DFT results

* cubic Nb3Ti (space group Fm-3m): r2SCAN second-order elastic constant C44 13.0 GPa
* tetragonal Cs2TeBr2F4 (space group I4/mmm): r²SCAN+rVV10 shifted to the HSE06 gap Vd 7.9
* triclinic AuHg2CsCl8 (space group P-1), 197Au nuclear gamma resonance (NGR) spectrum: r²SCAN+rVV10 Au quadrupole splitting -0.81 mm/s, Vzz at the Au nucleus -7.56 ×10²¹ V/m², EFG asymmetry parameter η at the Au site 0.15
* monoclinic IrBa6S2I3 (space group C2/m): r²SCAN+rVV10 closest Ba–Ir contact distance 3.03 Å, closest Ba–S contact distance 3.17 Å, closest Ba–I contact distance 3.61 Å